| compound | system | functional | remark | result |
|---|---|---|---|---|
| [Mn(C<sub>2</sub>H<sub>4</sub>NO<sub>2</sub>)(H<sub>2</sub>O)<sub>4</sub>]+ in aqueous media | octahedral, sextet, ligand bound by 1 amine N and 1 carboxyl O; ligand, in any protonation state: glycinate | B3LYP-D4/C-PCM with 12 explicit outer waters | - | avg. d(Mn–O_carboxyl) 2.194 Å; average distance from manganese to the coordinated amino nitrogen 2.256 Å; average Mn–OH₂ bond length 2.241 Å; number of solute–H···OH₂ hydrogen bonds to the outer waters 9; number of H-bonds accepted from outer-shell waters 6 |
| AlHCp adsorbed on Al/Rh-terminated RhAl(110) | - | r²SCAN+rVV10//rev-vdW-DF2 | the same calculation in rev-vdW-DF2 missed its lab check; some starts fell apart, so it may be short-lived | E<sub>form</sub> (ref. Al(s), CH<sub>4</sub>(g), H<sub>2</sub>(g)) 4.21 eV |
| polar o-Hf<sub>0.5</sub>Zr<sub>0.5</sub>O<sub>2</sub> with 3.12% of the cations replaced by Mg and 1.56% of the O sites left vacant as compensation | polar-phase (001) in-plane lattice, ε<sub>∥</sub> = -1%, this phase in its lowest-energy epitaxial orientation, single quasirandom Zr<sub>16</sub>Hf<sub>15</sub>MgO<sub>63</sub> supercell | r2SCAN meta-GGA | not checked against measurements | shortest edge length of the pseudo-cubic unit cell 4.999 Å; intermediate edge length of the pseudocubic cell 5.120 Å; longest pseudocubic lattice constant 5.205 Å |
| Si(100)-2×1 surface saturated with H–Si–Si–OH dimers, all oriented the same way within a row | C atom (in C2HF3O2; bonded to 3 F and C) of reacted CF3COOH (inserted into a surface Si-Si bond), 0.85 nm⁻² coverage | HSE06 ΔSCF on r²SCAN+rVV10 geometries | not checked against measurements; other products may be lower; less sure, as electrons probably drifted into a level that the hole pulls down | C 1s binding energy shift relative to C bonded to 3 F and C in gas-phase CF<sub>3</sub>COOH -2.51 eV |
| amorphous Si3N4 with 4.3 F and 4.3 NH per nm² | (cyclopentadienyl)tris(dimethylamido)hafnium adsorbed, 1.16 nm² cell, gas at 10 Pa | transition-state theory on ωB97M-V//r²SCAN+rVV10 | not checked against measurements; one patch of a glass that a learned potential made; the adsorbed molecule has a nearly broken bond; the slab has a lower form | log10 θ<sub>eq</sub> of the intact molecule at 250 °C, neglecting reactions -7.0 |
| bare Co(0001) surface | ordered monolayer of the phosphonic acid C11H25O3P (R-PO(OH)2 → RPO3H* + ½ H2, R = undecyl), coverage 4.76 molecules nm⁻², 1 per surface cell | rev-vdW-DF2 | not checked against measurements | monolayer formation energy per molecule from the uncoated substrate and the vapor (negative values favorable) -2.57 eV; energy change per unit area on reaction of the gas with the uncoated surface (negative if energy is released) -12.2 eV/nm²; surface work function prior to functionalisation 5.23 eV |
| low-density non-crystalline InGaZnO<sub>4</sub> (mass density 5.24 g/cm³) | O vacancy holding one H (charge 0; as H on metal; the missing O was bonded to 1 In, 1 Ga and 1 Zn; nearest metals Ga at 1.9 Å, Zn at 2.3 Å, In at 2.3 Å, Zn at 2.7 Å and In at 3.2 Å) | HSE06 hybrid DFT | not checked against measurements; a learned potential made the glass; it may ionize in a larger cell | energy of charge state q minus the mean energy of states q−1 and q+1 (q is never stable when positive) 0.18 eV |
| an extra La atom in organosilicate glass (SiCOH) with one methyl group to three Si | charge 0, mean over cells' lowest sites | r2SCAN meta-GGA | the glass is a bond-switching model | Bader effective charge of La, positive for electron loss 2.06 e; net spin moment 1 μB |